At the PBEsol ΔSCF on r²SCAN+rVV10 geometries level, an O atom (bonded to H and O; accepting an H bond from N, donating an H bond to O) of intact adsorbed H2O2 on aminated monoclinic HfO2(001), with 3.8 bridging NH2 and 3.8 bridging OH per nm² (coverage 0.95 per nm²) (remark: its lab check passed, but had no case like this; the surface is metastable, as it has a lower form; less sure, as electrons probably drifted into a level that the hole pulls down) shows an O 1s BE (vs. E_vac of the adsorbate-free surface, one-point calibration to experiment) of 537.65 eV and a XPS chemical shift of O 1s from the substrate component of 2.84 eV. At the r²SCAN ΔSCF on r²SCAN+rVV10 geometries level, an O atom (bonded to C and Al) of intact adsorbed Al(OEt)3 on (101) surface of α-cristobalite SiO₂ with a single-silanol density of 4.9 nm⁻² (coverage 0.61 per nm²) (remark: its lab check passed, but had no case like this) shows an O 1s BE (vs. E_vac of the adsorbate-free surface, one-point calibration to experiment) of 536.58 eV, a XPS chemical shift of O 1s from the substrate component of -1.39 eV, an initial-state O 1s chemical shift referenced to the substrate signal of -1.50 eV and a final-state contribution to the O 1s core-level shift relative to the substrate peak of 0.11 eV.